[DD-RSH-CAM] cubic Y2O3 in Ia-3, interstitial Mn (remark: a lower state may be missing; less sure for a partly filled d or f shell; a charge may not be stable; the carriers may be the host's own; the host's gap may be too wide; this method missed its lab check): transition level above valence band (-1/-2) = 6.74 eV, transition level below conduction band (-1/-2) = 0.34 eV
[DD-r²SCAN] α-quartz SiO2 in P3_221, F(O)–Mg(Si), spin-polarized, total moment 1 μB at charge state +2 and 0 μB at charge state +1 (remark: it has rearranged away from the named sites): transition level above valence band (+2/+1) = 2.27 eV, transition level below conduction band (+2/+1) = 8.31 eV
[HSE06 hybrid DFT] GaSb, K(Ga) (remark: an unsure finite-size correction; spin-orbit coupling matters here, and is left out; not converged with the cell's size): transition level above valence band (0/-2) = 0.35 eV, transition level below conduction band (0/-2) = 0.53 eV
[DD-RSH-CAM] MgZnO2 in Pmc21, Be on Mg's site, an ordered alloy (remark: the host's gap may be too wide): transition level above valence band (+2/+1) = 1.16 eV, transition level below conduction band (+2/+1) = 4.57 eV, transition level above valence band (+1/0) = 1.71 eV, transition level below conduction band (+1/0) = 4.02 eV
[HSE06 hybrid DFT] O interstitial in amorphous In-Ga-Zn-O (In:Ga:Zn = 1:1:2), at a site where it rests at charge 0 as a peroxide ion, with O bonded to Zn at 1.97 Å, In at 2.17 Å, and O bonded to Zn at 2.06 Å, Zn at 2.06 Å, Zn at 2.41 Å (remark: a learned potential made the glass; not checked against measurements, and a related check on crystals missed; one site in one model): transition level above valence band (0/-2) = 1.75 eV
[r²SCAN with HSE06 band edges] GaP, Ce(Ga) (remark: less sure for a partly filled d or f shell; not checked against measurements): transition level above valence band (+1/0) = 0.55 eV, transition level below conduction band (+1/0) = 1.71 eV
[HISS] hexagonal La2O3 in P-3m1, Co(La), overall spin moment 3 μB when the defect charge is -1, 2 μB when it is -2, metastable arrangement when it is -1 (remark: it has rearranged away from the named sites; this method missed its lab check): transition level above valence band (-1/-2) = 4.24 eV, transition level below conduction band (-1/-2) = 1.65 eV
[G0W0 from r²SCAN + r²SCAN relaxation energies] cubic ordered AlSb0.125As0.875 in F-43m, Ni(Al), ordered alloy, 16e site, 3 As + 1 Sb neighbours at a mean 2.49 Å (remark: less sure for a partly filled d or f shell; not converged with the cell's size; not checked against measurements): transition level above valence band (+1/0) = 0.34 eV
[HSE06 hybrid DFT] InAlP2 in P-4m2, interstitial Mn (remark: a lower state may be missing; less sure for a partly filled d or f shell; this method missed its lab check): transition level above valence band (+2/+1) = 1.55 eV, transition level below conduction band (+2/+1) = 0.72 eV, transition level above valence band (+1/0) = 2.15 eV, transition level below conduction band (+1/0) = 0.11 eV
[r2SCAN meta-GGA] monoclinic HfO2, Y(Hf)–H(i), minimum-energy configuration at every charge state (remark: the pair may not be bound; not checked against measurements): transition level above valence band (0/-2) = 3.48 eV, pressure coefficient of the transition level's height above the valence band (0/-2) = 15 meV/GPa, pressure coefficient of the transition level's depth below the conduction band (0/-2) = -9 meV/GPa
[DD-r²SCAN] 4H-SiC, pair made of chlorine on the carbon site and vanadium on the silicon site, in the hh configuration (C on h, Si on h), M = 2 μB (q = 0) and 3 μB (q = -1), metastable structure at q = 0 (remark: the spin is unsure; depends on the cell's size): transition level above valence band (0/-1) = 2.96 eV, transition level below conduction band (0/-1) = 0.54 eV
[HSE06 hybrid DFT] theta-Al2O3, F(O)–Ga(Al), minimum-energy configuration at every charge state (remark: the pair may not be bound; not checked against measurements): transition level above valence band (+1/-1) = 5.20 eV, pressure coefficient of the transition level's height above the valence band (+1/-1) = 11 meV/GPa, pressure coefficient of the transition level's depth below the conduction band (+1/-1) = 34 meV/GPa